Computed values

2H-WS2, Ag-for-W substitution (Ag_W) by DD-RSH-CAM → shortest Ag–S bond length, q = -2 2.53 angstrom, Δr(Ag) from the lattice site, q = -2 0.27 angstrom